[PET-MAD-S 1.6 (machine-learned potential)] CsCl-type LiPd (remark: without LO-TO splitting): highest zone-center phonon = 379 cm-1
[optB88-vdW] RhPdCuAl (space group F-43m): volume = 13.7 Å³/atom